Simulation summary

formula, symmetry, functional, remark, ΔHf [eV atom⁻¹]
MgZn2SeTe2, Cm, SCAN, doubtful: it includes the strain energy of another functional's geometry, -0.72
half-Heusler LiInSn, "F-43m, No. 216", DFT (PBEsol), -, -0.24
Ta3NiSi4, Pm, vdW-DF-cx, doubtful: it includes the strain energy of another functional's geometry, -0.35
ZrNbGe2Si2, C2, optB88-vdW, -, -0.35
Ca6Cr5O15, "P1, No. 1", PBE+U, -, -2.70
CuSiSb2, P4/mmm, DFT (PBE), doubtful: it includes the strain energy of another functional's geometry, 0.54
FeBiP, P21/c, DFT (PBE), -, -0.12
BaAg2ZrTe4, "Cmm2, No. 35", SevenNet-l3i5 (machine-learned potential), -, -0.76
Mn2CuCdSb2, "R3m, No. 160", DFT (PBEsol), -, 0.32
WTiO4, "Cmmm, No. 65", r2SCAN meta-GGA, doubtful: it includes the strain energy of another functional's geometry, -2.62
Y2FeGa10, "I4/mmm, No. 139", DFT (PBE), -, -0.32
Li2Pt7Pd7, "Cm, No. 8", AM05, doubtful: it includes the strain energy of another functional's geometry, -0.18
Ge5Si3C2, "Cm, No. 8", r2SCAN meta-GGA, -, 0.35
GeSi3O8, "Immm, No. 71", DFT-LDA, doubtful: it includes the strain energy of another functional's geometry, -2.84
Bi2Te2S, R-3m, MACE-MPA-0+D3(BJ) (machine-learned potential), -, -0.35
CoFe, Cmmm, DFT (PBE), -, -0.01